DFT results

[rev-vdW-DF2] graphene with an adsorbed Au_3 cluster, lowest form found, unreacted with the surface (remark: the same calculation in r2SCAN+rVV10 missed its lab check): binding energy per atom relative to isolated adatoms (positive = bound) = 1.17 eV, detachment energy of one atom to an isolated adatom = 1.09 eV, E_form per atom (vs. bulk metal) = 1.82 eV, per-atom atomisation energy of the adsorbed cluster into gas-phase atoms, leaving the clean slab = 1.55 eV
[rev-vdW-DF2] a 6-atom Mo cluster on hydroxylated monoclinic HfO2(-111), with 2.3 terminal OH and 2.3 bridging OH per nm², lowest form found, unreacted with the surface (remark: the same calculation in r2SCAN+rVV10 missed its lab check; rests on an intact structure that is metastable against reacting with the surface): binding energy per atom relative to isolated adatoms (positive = bound) = 2.63 eV, detachment energy of one atom to an isolated adatom = 3.78 eV, E_form per atom (vs. bulk metal) = 2.32 eV, per-atom atomisation energy of the adsorbed cluster into gas-phase atoms, leaving the clean slab = 4.44 eV, reaction energy for dissociation into adsorbed fragments of 4 and 2 atoms = 3.54 eV, reaction energy for dissociation into adsorbed fragments of 3 and 3 atoms = 4.31 eV
[rev-vdW-DF2] a 2-atom Ru cluster on bare GaN(10-10), lowest form found, unreacted with the surface (remark: the same calculation in r2SCAN+rVV10 missed its lab check): binding energy per atom relative to isolated adatoms (positive = bound) = 1.25 eV, detachment energy of one atom to an isolated adatom = 2.49 eV, E_form per atom (vs. bulk metal) = 2.60 eV, per-atom atomisation energy of the adsorbed cluster into gas-phase atoms, leaving the clean slab = 4.56 eV
[DFT-PBEsol] Ir ad-cluster of 3 atoms on Al(111), lowest form found, including any reaction with the surface (remark: the same calculation in r2SCAN+rVV10 missed its lab check; may include a change of the surface itself; it reacts with the surface, and a lower structure may well be missing): binding energy per atom relative to isolated adatoms (positive = bound) = 1.79 eV, E_form per atom (vs. bulk metal) = -0.97 eV, per-atom atomisation energy of the adsorbed cluster into gas-phase atoms, leaving the clean slab = 9.35 eV
[r2SCAN+rVV10] 4-atom Ta cluster on hydroxylated α-Al₂O₃(0001), with 15.3 bridging OH per nm², lowest form found, unreacted with the surface (remark: this method missed its lab check; rests on an intact structure that is metastable against reacting with the surface): binding energy per atom relative to isolated adatoms (positive = bound) = 3.15 eV, detachment energy of one atom to an isolated adatom = 5.08 eV, E_form per atom (vs. bulk metal) = 3.65 eV, per-atom atomisation energy of the adsorbed cluster into gas-phase atoms, leaving the clean slab = 4.65 eV, reaction energy for dissociation into adsorbed fragments of 2 and 2 atoms = 5.91 eV
[RPBE] 5-atom Mo cluster on TiN(111) terminated by a complete O layer at the positions of the next N layer, lowest form found, unreacted with the surface (remark: the same calculation in r2SCAN+rVV10 missed its lab check; an idealized termination): binding energy per atom relative to isolated adatoms (positive = bound) = 0.85 eV, detachment energy of one atom to an isolated adatom = 1.49 eV, E_form per atom (vs. bulk metal) = 2.29 eV, per-atom atomisation energy of the adsorbed cluster into gas-phase atoms, leaving the clean slab = 3.36 eV, reaction energy for dissociation into adsorbed fragments of 3 and 2 atoms = 2.43 eV
[r2SCAN+rVV10] W_6 on α-cristobalite SiO₂(101) with 4.9 Cl/nm², lowest form found, unreacted with the surface (remark: this method missed its lab check; rests on an intact structure that is metastable against reacting with the surface): binding energy per atom relative to isolated adatoms (positive = bound) = 4.15 eV, detachment energy of one atom to an isolated adatom = 5.78 eV, E_form per atom (vs. bulk metal) = 3.87 eV, per-atom atomisation energy of the adsorbed cluster into gas-phase atoms, leaving the clean slab = 4.48 eV, reaction energy for dissociation into adsorbed fragments of 4 and 2 atoms = 7.12 eV, reaction energy for dissociation into adsorbed fragments of 3 and 3 atoms = 8.76 eV
[rev-vdW-DF2] manganese cluster (n = 5) on a monolayer WSe₂ support, lowest form found, unreacted with the surface (remark: the same calculation in r2SCAN+rVV10 missed its lab check): binding energy per atom relative to isolated adatoms (positive = bound) = 1.28 eV, detachment energy of one atom to an isolated adatom = 2.14 eV, per-atom atomisation energy of the adsorbed cluster into gas-phase atoms, leaving the clean slab = 1.73 eV, reaction energy for dissociation into adsorbed fragments of 3 and 2 atoms = 2.76 eV
[r2SCAN+rVV10] Pt ad-cluster of 2 atoms on Ta(110), lowest form found, unreacted with the surface (remark: this method missed its lab check): binding energy per atom relative to isolated adatoms (positive = bound) = -0.06 eV, detachment energy of one atom to an isolated adatom = -0.13 eV, E_form per atom (vs. bulk metal) = -1.40 eV, per-atom atomisation energy of the adsorbed cluster into gas-phase atoms, leaving the clean slab = 7.51 eV
[RPBE] a 4-atom Ag cluster on Ir(111), lowest form found, unreacted with the surface (remark: the same calculation in r2SCAN+rVV10 missed its lab check): binding energy per atom relative to isolated adatoms (positive = bound) = 0.03 eV, detachment energy of one atom to an isolated adatom = 0.03 eV, E_form per atom (vs. bulk metal) = -0.06 eV, per-atom atomisation energy of the adsorbed cluster into gas-phase atoms, leaving the clean slab = 2.07 eV, reaction energy for dissociation into adsorbed fragments of 2 and 2 atoms = 0.11 eV
[RPBE] W ad-cluster of 4 atoms on Ru(0001), lowest form found, unreacted with the surface (remark: the same calculation in r2SCAN+rVV10 missed its lab check): binding energy per atom relative to isolated adatoms (positive = bound) = -0.02 eV, detachment energy of one atom to an isolated adatom = 0.01 eV, E_form per atom (vs. bulk metal) = 1.36 eV, per-atom atomisation energy of the adsorbed cluster into gas-phase atoms, leaving the clean slab = 6.29 eV, reaction energy for dissociation into adsorbed fragments of 2 and 2 atoms = 0.41 eV
[rev-vdW-DF2] Sn cluster with 6 atoms on H-covered Si(111), at one H per top Si atom, lowest form found, unreacted with the surface (remark: the same calculation in r2SCAN+rVV10 missed its lab check): binding energy per atom relative to isolated adatoms (positive = bound) = 1.95 eV